Calculated properties

Mo1 S4 W1 [R3m, No. 160] by PBE+D3(BJ) => reciprocal of the direction-averaged inverse hole effective mass 0.657 m0